Calculations on Ti3NbSi8 (space group C222, orthorhombic) with LDA yield a theoretical band gap of 0.0 eV.